(010) GaO surface (Immm), d_slab = 4.0 Å
functional: SCAN+rVV10
E_vac − E_VBM: 5.84 eV

(010) SrZrO3 surface (C2/c), d_slab = 10.0 Å
functional: hybrid DFT (HSE06)
E_vac − E_VBM: 5.47 eV

Cs2VF4 (I4/mmm), (100) surface, 6.3 Å film
functional: HSE03
remark: not the ground state
E_vac − E_VBM: 2.34 eV

(110) PbClBr surface (Pnma), d_slab = 3.9 Å
functional: DFT (PBEsol)
E_vac − E_VBM: 6.79 eV

(010) ZrGeO4 surface (P2_1/c), d_slab = 7.0 Å
functional: hybrid DFT (HSE06)
E_vac − E_VBM: 8.55 eV

(100) NaBaAgSnSe4 surface (I-4), d_slab = 14.8 Å
functional: r2SCAN+SOC
E_vac − E_VBM: 5.62 eV

RbHgF2Br (P21/m), (110) surface, 11.7 Å film
functional: DFT (r2SCAN)
E_vac − E_VBM: 6.97 eV

Ca4GeS5, film with its surfaces parallel to the (100) planes, roughly 9 angstroms thick, using the ordered phase's crystallographic axes, outermost calcium atoms replaced by lead
functional: TM
E_vac − E_VBM: 4.34 eV

(100) Cs2SCl4Br2 surface (I4/mmm), d_slab = 11.1 Å
functional: TASK
E_vac − E_VBM: 6.52 eV

InAl2P2As, film with its surfaces parallel to the (100) planes, thickness ≈ 8 Å, indices referred to the ordered cell
functional: TM
E_vac − E_VBM: 5.44 eV

Al2Te5 (C2/m), 2D sheet, 1-layer
functional: DFT (LDA)
E_vac − E_VBM: 5.13 eV

(010) ordered K0.4Li0.6Br surface (C2/m), d_slab = 8.4 Å
functional: HISS
E_vac − E_VBM: 7.49 eV

(100) Bi2Se2Te surface (Immm), d_slab = 10.6 Å
functional: rev-vdW-DF2
E_vac − E_VBM: 5.21 eV

InGa2AsSb2 (Imm2), (100) surface, 8.6 Å film
functional: TASK
E_vac − E_VBM: 4.91 eV

CoSBr (C2/m), 2D sheet, 2 layers thick
functional: hybrid DFT (HSE06)
E_vac − E_VBM: 6.72 eV

(11-20) SrSnTeO6 surface (P312), d_slab = 8.0 Å
functional: DFT (r2SCAN)
E_vac − E_VBM: 6.99 eV

(100) orthorhombic AgInSe2 surface, d_slab = 11.0 Å
functional: hybrid DFT (HSE06)
E_vac − E_VBM: 6.13 eV

(100) Ca2HfO4 surface (Pbam), d_slab = 5.7 Å
functional: r2SCAN+SOC
E_vac − E_VBM: 5.23 eV

α-V2O5 (Pmmn), (100) surface, 3.5 Å film
functional: DFT (PBEsol)
E_vac − E_VBM: 7.65 eV

(100) NaPrTiO4 surface (P4/nmm), d_slab = 3.7 Å
functional: r2SCAN+SOC
E_vac − E_VBM: 3.21 eV

(11-20) GaPbIO6 surface (P312), d_slab = 10.3 Å
functional: BLYP
E_vac − E_VBM: 6.78 eV

(10-10) rhombohedral GaF3 surface, d_slab = 7.2 Å
functional: DFT (r2SCAN)
E_vac − E_VBM: 10.10 eV

(10-10) hexagonal CdTe surface, d_slab = 11.9 Å
functional: DFT (LDA)
E_vac − E_VBM: 5.47 eV
experiment: CdTe (F-43m): ionisation energy = 5.78 eV

(110) Ca3Al2Ge4 surface (C2/m), d_slab = 3.8 Å
functional: DFT (r2SCAN)
E_vac − E_VBM: 3.34 eV